First-principles data

| formula | space group | functional | result |
|---|---|---|---|
| NpB2O6 | C2 | r2SCAN+rVV10 | electron effective mass me* along the b direction 42 mₑ |
| CrRh4Ir | Cmmm | r²SCAN | chromium 3d occupation number per atom 4.9; EF-referenced center of mass of the occupied Cr 3d partial DOS -2.38 eV; rhodium 4d occupation number per atom 8.2; EF-referenced center of mass of the occupied Rh 4d partial DOS -3.07 eV; iridium 5d occupation number per atom 7.8; EF-referenced center of mass of the occupied Ir 5d partial DOS -3.66 eV |